{"compound": "CaRu2P2", "space_group": "I4/mmm", "method": "r2SCAN+SOC", "DOS near EF (about ±0.4 eV) [states/eV per atom]": 0.284}
{"compound": "LaPd6Si4", "space_group": "P-6m2", "system": "Sn dopant on a Si site (Sn_Si) (9-fold site), 1 in 12", "method": "PBEsol", "DOS near EF (about ±0.4 eV) [states/eV per atom]": 0.446}
{"compound": "BaCaMg", "space_group": "C2/m", "method": "r2SCAN", "DOS near EF (about ±0.4 eV) [states/eV per atom]": 1.173}
{"compound": "FePdNi2N", "space_group": "P4/mmm", "system": "Zn substituting for Fe, 1 in 6", "method": "vdW-DF2", "DOS near EF (about ±0.4 eV) [states/eV per atom]": 0.992, "spin polarization ratio near the Fermi energy [%]": -34.83, "total spin magnetic moment of the cell [Bohr magnetons]": 18.3, "max. atomic spin moment ms [Bohr magnetons]": 2.639}
{"compound": "ScMn2Al5", "space_group": "I4/mmm", "method": "MS-B86bl", "DOS near EF (about ±0.4 eV) [states/eV per atom]": 0.463, "spin polarization ratio near the Fermi energy [%]": -20.78, "max. atomic spin moment ms [Bohr magnetons]": 2.738}
{"compound": "Ca4Pt3", "space_group": "R-3m", "system": "neutral Pt vacancy (site 2 of 2), 28-atom cell", "method": "N12", "DOS near EF (about ±0.4 eV) [states/eV per atom]": 0.409}
{"compound": "Ti4NbC4", "space_group": "I4/m", "system": "Si dopant on a C site (Si_C), 1 in 16", "method": "r2SCAN", "DOS near EF (about ±0.4 eV) [states/eV per atom]": 0.370}
{"compound": "NbRuPt2", "space_group": "P4/mmm", "method": "PBEsol", "DOS near EF (about ±0.4 eV) [states/eV per atom]": 0.574, "Voigt–Reuss–Hill shear modulus [GPa]": 158.1, "Hill Young's modulus EH [GPa]": 402.4, "stiffness matrix element C11 [GPa]": 450.7, "stiffness matrix element C12 [GPa]": 222.9, "stiffness matrix element C13 [GPa]": 211.8}
{"compound": "NiAs-type aluminum arsenide", "space_group": "P63/mmc, hexagonal", "system": "Bi substituting for Al, 6.25% Bi-doped", "method": "v2-sregTM", "DOS near EF (about ±0.4 eV) [states/eV per atom]": 0.221}
{"compound": "LaCu6Si2", "space_group": "P4/mmm", "system": "neutral vacant Cu site (Va_Cu) (8-fold site), 36-atom cell", "method": "HSE06", "DOS near EF (about ±0.4 eV) [states/eV per atom]": 0.296}
{"compound": "Ir3Co4Pt", "space_group": "P4mm", "method": "vdW-DF-cx", "DOS near EF (about ±0.4 eV) [states/eV per atom]": 1.339, "spin polarization ratio near the Fermi energy [%]": -14.62, "max. atomic spin moment ms [Bohr magnetons]": 1.617}
{"compound": "NbWMn4", "space_group": "P-3m1", "method": "PBEsol", "DOS near EF (about ±0.4 eV) [states/eV per atom]": 1.369, "Voigt–Reuss–Hill shear modulus [GPa]": 101.5, "Hill Young's modulus EH [GPa]": 273.1, "stiffness matrix element C11 [GPa]": 436.3, "stiffness matrix element C12 [GPa]": 239.5, "stiffness matrix element C13 [GPa]": 210.6}
{"compound": "SrPt3", "space_group": "C2/m", "system": "Au dopant on a Pt site (Au_Pt) (site 2 of 3), 1 in 27", "method": "HSE06", "DOS near EF (about ±0.4 eV) [states/eV per atom]": 0.443}
{"compound": "Hf4CN3", "space_group": "C2/m", "system": "neutral N vacancy (site 1 of 4), 48-atom cell", "method": "r2SCAN", "DOS near EF (about ±0.4 eV) [states/eV per atom]": 0.266}
{"compound": "Li4Ba3Bi4", "space_group": "C2/m", "method": "EV93", "DOS near EF (about ±0.4 eV) [states/eV per atom]": 0.170}
{"compound": "Au4In", "space_group": "C2/m", "system": "neutral antisite Au on the In sublattice (Au_In), 30-atom cell", "method": "HSE03", "DOS near EF (about ±0.4 eV) [states/eV per atom]": 0.268}